DFT results

At the r2SCAN level, Ge5TeSe4 (space group C2/m) shows an avg. Bader charge (Ge) of 0.66 e, an avg. Bader charge (Te) of -0.44 e and an avg. Bader charge (Se) of -0.71 e.
According to r2SCAN, Mg5PdIn2 (space group I4/mmm) has a spectral width of the hyperbolic regime of 0.00 eV and an average interband contribution to Im(ε) in the 800–2500 nm range of 46.
According to r2SCAN+rVV10, C11H18INO (space group P-1) has a calculated energy gap of 3.90 eV.
At the r2SCAN+rVV10 level, Cs4Li2BiSb (space group P-6m2) shows a hole effective mass m_h* in the (001) plane of 1.8 mₑ and a hole effective mass along the c axis of 5.3 mₑ.
According to r2SCAN+rVV10, Rb2LiBS3 (space group C2) has an energy separation between the two highest valence bands of 0.02 eV.
According to r2SCAN, Ta2ZnGa2Al3 (space group P-4m2) has an electric field gradient (EFG) V_zz at tantalum nuclei of -14.7 ×10²¹ V/m², a η_Q(Ta) of 0.36, a magnitude of e²qQ/h at the Ta site of 1124 MHz, a Ta NQR frequency ν_NQR (highest line) of 238 MHz, an electric field gradient (EFG) V_zz at zinc nuclei of -3.82 ×10²¹ V/m² and a η_Q(Zn) of 0.00.
According to r2SCAN+rVV10, C20H28N6O6 (space group P-1) has a dE_g/dP of -103 meV/GPa, a calculated volume deformation potential of the band gap a_V of 1.33 eV, a calculated direct-gap volume deformation potential a_V of 1.02 eV and a bulk modulus under hydrostatic loading of 12.9 GPa.
At the r2SCAN+rVV10 level, Cs6AuCl5 (space group C2/m) shows an electron effective mass along the b axis of 1.4 mₑ, an effective electron mass at 3° to the a* axis of 1.6 mₑ and an electron m* at 3° relative to the c axis of 1.8 mₑ.